Formula; System; Theory; Remark; Initial-state ΔBE(O 1s), avg. of the 10 atoms bonded to 2 Ga + 1 Zn vs. avg. of all O [eV]; Initial-state ΔBE(O 1s), avg. of the 4 atoms bonded to 1 Ga + 2 Zn vs. avg. of all O [eV]; Initial-state ΔBE(O 1s), avg. of the 15 atoms bonded to 2 In + 1 Ga vs. avg. of all O [eV]; Site-averaged initial-state O 1s core-electron binding energy (CEBE) shift in the 2 In + 1 Ga + 1 Zn coordination environment (4 sites, zero at the mean of all O) [eV]; Initial-state ΔBE(O 1s), avg. of the 5 atoms bonded to 2 In + 2 Zn vs. avg. of all O [eV]; Average initial-state chemical shift in O 1s binding energy for the 5 sites that are 3-fold coordinated by indium, referenced to the mean over all oxygen sites [eV]
InGaZnO4 in a low-density amorphous state at 4.75 g/cm³; 96 O atoms, defect-free, quenched sample 2; DFT-r2SCAN; "not checked against measurements; a learned potential made the glass"; 0.25; 0.05; -0.16; 0.37; -0.19; 0.06